{"compound": "SrY₂S₃", "space_group": "P-3m1, no. 164", "system": "P-3m1 order with 17% unlike pairs", "method": "r²SCAN", "energy of formation [eV/atom]": -2.3}
{"compound": "MgSnF₆", "space_group": "P-31c, no. 163", "method": "HSE06", "computed smallest direct gap [eV]": 7.571, "median energy of the optical transitions [eV]": 16.46}
{"compound": "Cs₂InH₄F", "space_group": "P4/mmm, no. 123", "method": "HSE06", "density [g/cm³]": 3.605, "mean distance to the nearest neighbour [Å]": 2.272, "lattice constant a [Å]": 6.404, "lattice constant c [Å]": 4.533, "mean distance from the In site to its 6 nearest neighbours [Å]": 2.023}
{"compound": "RuCo4", "space_group": "I4/m", "method": "r²SCAN", "remark": "doubtful: it includes the strain energy of another functional's geometry", "energy of formation [eV/atom]": 0.2}
{"compound": "InAl₅SbAs₅", "space_group": "Pmm2, no. 25", "method": "PBEsol", "bulk modulus [GPa]": 66}
{"compound": "Pt5CuP", "space_group": "P4/mmm", "system": "+1.2% uniaxial strain along [100]", "method": "BEEF-vdW", "volume [Å³/atom]": 15}
{"compound": "Sc2RuNi", "space_group": "P4/mmm", "method": "PBEsol", "bulk modulus [GPa]": 137}
{"compound": "LiHSe", "space_group": "Pmc2₁, no. 26", "method": "PET-OMAD-S+D3(BJ) (machine-learned potential)", "energy of formation [eV/atom]": -0.6}
{"compound": "B₂SbAs", "space_group": "Cm, no. 8", "system": "+3% uniaxial strain along [100], other dimensions held", "method": "HSE12s", "computed smallest direct gap [eV]": 1.092, "hole mass (harmonic mean over directions) [m_e]": 0.275}
{"compound": "TiAg", "space_group": "Fd-3m, no. 227", "method": "rev-vdW-DF2", "density of states within about 0.4 eV of the Fermi level [states/eV per atom]": 1.429, "spin polarisation near the Fermi level [%]": 1.95, "largest spin moment on one atom [μB]": 0.892}
{"compound": "VFe₅S₈", "space_group": "Pm, no. 6", "system": "at 10 GPa", "method": "mBEEF", "density of states within about 0.4 eV of the Fermi level [states/eV per atom]": 0.515}
{"compound": "Mn₂Au₅", "space_group": "C2/m, no. 12", "system": "no spin", "method": "r²SCAN", "lattice constant c [Å]": 6.001, "density [g/cm³]": 16.10, "mean distance to the nearest neighbour [Å]": 2.488}
{"compound": "CoNi4Al5", "space_group": "P3m1", "method": "PBEsol", "volume [Å³/atom]": 12}
{"compound": "BaNbP₂O₈", "space_group": "P-3m1, no. 164", "system": "+3.38% shear strain between [0001] and [1-100]", "method": "r²SCAN", "remark": "doubtful", "shortest distance from Ba to its first shell of neighbours [Å]": 2.868}
{"compound": "BaGe₂", "space_group": "P6/mmm, no. 191", "method": "SOGGA11", "bulk modulus [GPa]": 34}
{"compound": "NbRu₄Mo₅", "space_group": "P4/mmm, no. 123", "method": "HSE06", "remark": "doubtful: it includes the strain energy of another functional's geometry", "energy of formation [eV/atom]": 0.2}